Calculated properties

monoclinic ScCl3 (space group P21/c), at 8 gigapascals
functional: evGW0@PBEsol
computed band gap Eg: 5.19 eV

rhombohedral SrPdSb2O6 (space group R3)
functional: MACE-MPA-0 (machine-learned potential)
remark: doubtful: the cell is unstable against strain in DFT
second-order elastic constant C11: 78.77 GPa
second-order elastic constant C12: 59.76 GPa
second-order elastic constant C13: 5.28 GPa
second-order elastic constant C33: 24.36 GPa
second-order elastic constant C44: 4.40 GPa